Simulation summary

crystal & case & functional & remark & Gibbs energy of reaction at 25 °C [kJ/mol] \\
\hline
the aqueous reaction H2O + Nb(O)(OH)2(NHNb(O)(OH)2) → Nb(O)(OH)2(NH2) + Nb(O)(OH)3 & undissociated molecules at 1 mol/L in pure water, no explicit solvent & DLPNO-CCSD(T)/CBS//B3LYP-D4 plus ωB97M-V/SMD solvation & checked against only a few measurements & -69.5 \\
CH3C(O)OOH + Si(OH)3(CH2SiH3) reaction yielding CH3COOH + Si(OH)3(OCH2SiH3) in water & in pure water, 1 M undissociated molecules, continuum solvation only & DLPNO-CCSD(T)/CBS//B3LYP-D4 plus ωB97M-V/SMD solvation & checked against only a few measurements & -315.7 \\
aqueous reaction H3PO4 + H8O13Si8 (SMILES O[Si]12O[SiH]3O[SiH]4O[SiH]5O[SiH](O3)O[SiH](O[SiH](O5)O[SiH](O4)O1)O2) → H11O17PSi8 (SMILES O=P(O)(O)O[Si]1(O)O[SiH]2O[SiH]3O[SiH](O)O[SiH]4O[SiH](O3)O[SiH](O2)O[SiH](O4)O1) & in pure water, 1 M undissociated molecules, continuum solvation only & LC-ωPBE-D3(BJ)/SMD//B3LYP-D4 & checked against only a few measurements & 24.0 \\
HF + Si(OH)3(OBF2) reaction yielding BF3 + Si(OH)4 in water & in pure water, 1 M undissociated molecules, continuum solvation only & ωB97M-V/C-PCM//B3LYP-D4 & ωB97M-V favors borates' fluorination far too much, to judge by measurements & -6.5 \\